crystal	system	functional	remark	result
a-SiO2 (4.1 OH/nm²)	reaction Ru(tmm)(CO)3 → Ru(tmm)(CO)2* + CO (Ru(tmm)(CO)3 = tricarbonyl(trimethylenemethane)ruthenium) at a full inhibitor layer of benzotriazole (bound by benzotriazole + OH* → C6H4N3* + H2O; 2.1 per nm²), 1.45 nm² supercell, gas pressure 10 Pa	transition-state theory on optB88-vdW//r2SCAN+rVV10	not checked against measurements; an unconfirmed saddle; one patch of a glass that a learned potential made; the slab has a lower form; with estimated vibrations	log10 of the net rate per site in s⁻¹, ignoring competing reactions (150 °C) -16.5; log10 of the net rate per site in s⁻¹, ignoring competing reactions (250 °C) -13.7; log10 of the net rate per site in s⁻¹, ignoring competing reactions (350 °C) -11.7
a-HfO2 (6.7 OH/nm²)	reaction O-H* + HfI4 → O-HfI3* + HI at a full inhibitor layer of ethanol (bound by EtOH + OH* → C2H5O* + H2O; 5.9 per nm²), 1.19 nm² supercell, gas pressure 10 Pa	transition-state theory on rev-vdW-DF2//r2SCAN+rVV10	not checked against measurements; a lower path may exist; an unconfirmed saddle; one patch of a glass that a learned potential made; the separated products may be too high; with estimated vibrations	log10 of the net rate per site in s⁻¹, ignoring competing reactions (150 °C) -7.8; log10 of the net rate per site in s⁻¹, ignoring competing reactions (250 °C) -6.7; log10 of the net rate per site in s⁻¹, ignoring competing reactions (350 °C) -6.0
bare Mo(110)	reaction MoCl5 → MoCl4* + Cl* at a full inhibitor layer of acetone (bound by acetone → C3H5O* + ½ H2; 4.6 per nm²), 1.54 nm² cell, gas at 10 Pa	transition-state theory on r2SCAN+rVV10	not checked against measurements; each molecule is taken to wait as the bound ion; from a constrained structure, not a true saddle; the adsorbed precursor is ionized, so this holds only at about one per cell; the inhibitors move aside, over an unknown barrier; the product can fall back, so it assumes a further step that takes 1 s; with estimated vibrations	log10 of the net rate per site in s⁻¹, ignoring competing reactions (250 °C) -1.8; log10 of the net rate per site in s⁻¹, ignoring competing reactions (400 °C) -1.9; log10 of the net rate per site in s⁻¹, ignoring competing reactions (550 °C) -3.7
bare Ru(0001) surface	reaction C6H6 → C6H5* + H* (by C-H scission), 1.01 nm² supercell, gas pressure 10 Pa	transition-state theory on r2SCAN+rVV10	this method missed its lab check on sticking probabilities; assumes that the H is carried off	log10 of the net rate per site in s⁻¹, ignoring competing reactions (150 °C) 3.9; log10 of the net rate per site in s⁻¹, ignoring competing reactions (250 °C) 4.4; log10 of the net rate per site in s⁻¹, ignoring competing reactions (350 °C) 4.4; log10 of the net rate per site in s⁻¹, ignoring competing reactions (450 °C) 4.3
amorphous Al2O3 with 7.2 OH per nm², carrying the product of O-H* + Mo(NtBu)2(NMe2)2 → O-Mo(NtBu)2(NMe2)* + HNMe2	reaction Mo(NtBu)2(NMe2)* + H2 → MoH(NtBu)2* + HNMe2, 2.22 nm² cell, gas at 10 Pa	transition-state theory on ωB97M-V//r2SCAN+rVV10	not checked against measurements; one patch of a glass that a learned potential made; the precursor's own reaction is doubtful; the slab has a lower form	log10 of the net rate per site in s⁻¹, ignoring competing reactions (150 °C) -15.4; log10 of the net rate per site in s⁻¹, ignoring competing reactions (250 °C) -12.0; log10 of the net rate per site in s⁻¹, ignoring competing reactions (350 °C) -9.7; log10 of the net rate per site in s⁻¹, ignoring competing reactions (450 °C) -8.0
bare W(110) surface	reaction Hf(NMe2)4 → Hf(NMe2)3* + NMe2* (Hf(NMe2)4 = tetrakis(dimethylamido)hafnium) at a full inhibitor layer of diethyl sulfide (bound by Et2S → C2H5S* + C2H5*; 2.7 per nm²), less one molecule per cell,, 1.48 nm² supercell, gas pressure 10 Pa	transition-state theory on r2SCAN+rVV10	not checked against measurements; from a constrained structure, not a true saddle; the inhibitors move aside, over an unknown barrier; the product can fall back, so it assumes a further step that takes 1 s; the top may be a constrained point on the way into the layer; with estimated vibrations	log10 of the net rate per site in s⁻¹, ignoring competing reactions (150 °C) -11.4; log10 of the net rate per site in s⁻¹, ignoring competing reactions (250 °C) -13.0; log10 of the net rate per site in s⁻¹, ignoring competing reactions (350 °C) -14.0
β-Si3N4(0001) surface terminated with 6.0 OH nm⁻² and 6.0 NH nm⁻²	reaction O-[C3H9Si]* + MoCl5 → O-MoCl4* + [C3H9Si]Cl at a full inhibitor layer of (dimethylamino)trimethylsilane (bound by SiMe3(NMe2) + H* → SiC3H9* + C2H7N; 2.0 per nm²), 1.50 nm² supercell, gas pressure 10 Pa	transition-state theory on rev-vdW-DF2//r2SCAN+rVV10	not checked against measurements; from a constrained structure, not a true saddle; the separated products may be too high; the slab has a lower form; with estimated vibrations	log10 of the net rate per site in s⁻¹, ignoring competing reactions (250 °C) -17.4; log10 of the net rate per site in s⁻¹, ignoring competing reactions (400 °C) -13.7; log10 of the net rate per site in s⁻¹, ignoring competing reactions (550 °C) -11.2
pristine (100) surface of TiN	reaction H2 → H* + H* (with one H going to the surface's N), 1.16 nm² supercell, gas pressure 10 Pa	transition-state theory on rev-vdW-DF2//r2SCAN+rVV10	r2SCAN+rVV10 missed its lab check on barriers; the product can fall back, so it assumes a further step that takes 1 s; with estimated vibrations	log10 of the net rate per site in s⁻¹, ignoring competing reactions (150 °C) -19.0; log10 of the net rate per site in s⁻¹, ignoring competing reactions (250 °C) -17.3; log10 of the net rate per site in s⁻¹, ignoring competing reactions (350 °C) -16.2; log10 of the net rate per site in s⁻¹, ignoring competing reactions (450 °C) -15.4